Computed values

Q: What does HSEsol give for BiZrNbO₆ (No. 33)?
A: The high-frequency dielectric constant is 5.27, the frequency of the softest optical mode at the Brillouin-zone center is 29 cm⁻¹ and the highest Γ-point phonon frequency including LO–TO splitting is 859 cm⁻¹.

Q: What does r²SCAN+U give for bismuth nickel oxide (No. 62)?
A: The energy change from FM to the most stable non-FM ordering is -14 meV per magnetic atom.

Q: What does r²SCAN give for AlSi₂As (No. 160)?
A: The average volume per atom is 21.7 Å3/atom.

Task: estimate the r²SCAN+rVV10 result for Mo₅Si₃Te₃Se₇S₆ (No. 6).
Answer: magnetization M 0.00 μB per atom

Task: estimate the r²SCAN+rVV10 result for γ-NaAsSe2 (Pc).
Answer: shear modulus μ 10 GPa and Young's modulus 26 GPa

Q: What does r²SCAN+U give for Pt₂TiO₆ (No. 136) (temperature: 300)?
A: The phonon thermal conductivity κ_ph in the direction where it is highest, from the Boltzmann equation with r2SCAN+U at 300 K is 36.34 W m-1 K-1, the directionally averaged isotopically pure lattice thermal conductivity κ_lat at 300 K from the Boltzmann transport equation with r²SCAN+U is 30.26 W m-1 K-1, the 4-phonon to total scattering rate ratio τ_4ph⁻¹/τ_tot⁻¹ for heat-carrying modes (phonon BTE, r2SCAN+U, 300 K) is 3.5 %, the mean free path at which the normalized cumulative κ_ph reaches 0.5 at 300 K in r²SCAN+U BTE calculations is 85.5 nm, the lattice thermal conductivity along the a axis at 300 K from the Boltzmann transport equation with r2SCAN+U is 26.68 W m-1 K-1 and the lattice contribution to the thermal conductivity along b at 300 K (Peierls–Boltzmann equation, r2SCAN with a Hubbard U correction) is 26.68 W m-1 K-1.

Task: estimate the r²SCAN result for TaBeSi (No. 194).
Answer: shear modulus μ 127 GPa and Young's modulus 313 GPa

Q: What does r²SCAN+rVV10 give for Li₂B (No. 160)?
A: The calculated density is 0.94 g cm⁻³, the energy relative to competing phases is 53 meV atom⁻¹, the atomization energy per atom is 3.29 eV per atom and the DOS at the Fermi level is 0.25 per eV per atom.

Q: What does r²SCAN give for actinium mononitride (No. 186) (temperature: 300)?
A: The phonon thermal conductivity κ_ph in the direction where it is highest, from the Boltzmann equation with r2SCAN at 300 K is 31.64 W m-1 K-1, the average lattice thermal conductivity κ_L at 300 K without isotope scattering (Boltzmann transport equation, r2SCAN) is 26.41 W m-1 K-1, the τ_4ph⁻¹/τ_tot⁻¹ for heat-carrying modes (r2SCAN-BTE, T = 300 K) is 5.0 %, the κ-weighted median phonon MFP (r2SCAN, BTE, 300 K) is 62.0 nm, the r2SCAN-BTE κ_l ∥ a at 300 K is 23.77 W m-1 K-1 and the r2SCAN lattice thermal conductivity κ_L in the b direction at 300 K from the phonon Boltzmann equation is 23.77 W m-1 K-1.

Q: What does Meep, on r²SCAN+U with the gap of HSE06 give for AlVWO6 (P42nm)?
A: The extinction ratio of the wire grid at 193 nm is 28.3 dB and the transmission of the wire grid at 193 nm is 28 %.

Q: What does r²SCAN give for Li2Ni5TiO8 (Immm) (remark: the magnetic order is undecided)?
A: The magnetization M is 0.12 μB per atom.

Q: What does r²SCAN+rVV10, without spin-orbit coupling, over all directions give for MgGa₂SiAs₄ (No. 82)?
A: The CBM effective mass is 0.14 m_e.

Q: What does r²SCAN give for LiAgMgGeTe₄ (No. 82)?
A: The ΔH_f is -0.53 eV per atom.

Task: estimate the r²SCAN result for MgMnV(BO3)2 (P2/m).
Answer: ΔH_f -2.50 eV per atom

Q: What does r²SCAN+rVV10 give for the (110) face of Ga₃OCl₅ (No. 2)?
A: The γ_surf is 0.13 J/m2.

Q: What does r²SCAN+U give for TiVO₃ (No. 148)?
A: The bulk modulus K is 190 GPa.

Q: What does r²SCAN give for Tm15H4O15F11 (P3m1) (remark: 4f moments left out)?
A: The magnetization M is 0.00 μB per atom.

Task: estimate the r²SCAN+D4 result for the (0001) face of Hf₂CBr₂ (No. 164).
Answer: work function 3.62 eV

Q: What does r²SCAN give for zinc-blende gallium mononitride (No. 216) (temperature: 300)?
A: The phonon thermal conductivity κ_ph in the direction where it is highest, from the Boltzmann equation with r2SCAN at 300 K is 224.03 W m-1 K-1, the average lattice thermal conductivity κ_L at 300 K without isotope scattering (Boltzmann transport equation, r2SCAN) is 322.93 W m-1 K-1, the τ_4ph⁻¹/τ_tot⁻¹ for heat-carrying modes (r2SCAN-BTE, T = 300 K) is 5.8 %, the κ-weighted median phonon MFP (r2SCAN, BTE, 300 K) is 290.3 nm, the r2SCAN-BTE κ_l ∥ a at 300 K is 224.03 W m-1 K-1 and the r2SCAN lattice thermal conductivity κ_L in the b direction at 300 K from the phonon Boltzmann equation is 224.03 W m-1 K-1.
Experimentally, GaN (P63mc) has a thermal conductivity of 2 W/(cm K), or 200 W/(m K) (single crystal, 1e+18 carriers per cm³, in the basal plane, 298 K, n-type, laser flash).

Task: estimate the r²SCAN, from the Fermi surface result for Ba₂BiHgO₆ (No. 225).
Answer: mean plasma energy ħω_p 3.39 eV

Task: estimate the r²SCAN result for orthorhombic perovskite lead(II) zirconate (No. 55).
Answer: magnetization M 0.00 μB per atom

Task: estimate the HSE06 result for IrZnTl2 (P42/mnm).
Answer: calculated band-gap energy 0.09 eV

Task: estimate the r²SCAN result for Ca₃Ag₄I₁₀ (No. 2).
Answer: average volume per atom 39.6 Å3/atom

Task: estimate the BSE on r²SCAN result for Li₂Ca(O₂)₂ (No. 12).
Answer: linear dichroism at the O 1s absorption edge 16.24 Mb and E_CBM − E_peak for the first O K-edge XANES peak (BSE) 4.7 eV

Q: What does r²SCAN+U give for TiV₂O₇ (No. 148)?
A: The high-frequency dielectric constant is 4.84.

Task: estimate the r²SCAN+D4 result for Li₄Cd₂P₂Se (No. 164).
Answer: bulk modulus K 48 GPa

Task: estimate the r²SCAN+U result for CuAu₂O₄ (No. 88).
Answer: magnetization M 0.14 μB per atom

Task: estimate the r²SCAN result for YSc₂Zr₂N₅ (No. 160).
Answer: magnetization M 0.00 μB per atom

Q: What does r²SCAN give for the (101̄7) face of Ba₆PtHf₅O₁₈ (No. 166) (remark: may be polar)?
A: The γ_surf is 1.23 J/m2.

Task: estimate the Boltzmann equation in r²SCAN result for Ca₄ZnAl₂Si₃Te₂ (No. 194) (temperature: 300).
Answer: mode-averaged phonon linewidth normalized by frequency at 300 K with the r2SCAN meta-GGA 1.0 % and proportion of κ_L due to wave-like phonon tunnelling at 300 K (Boltzmann equation, r2SCAN) 4.07 %

Task: estimate the r²SCAN+U result for La₈Cu₇O₁₉ (No. 15).
Answer: bulk modulus K 146 GPa

Task: estimate the r²SCAN result for KNaTaWO₆ (No. 166).
Answer: shear modulus μ 127 GPa and Young's modulus 319 GPa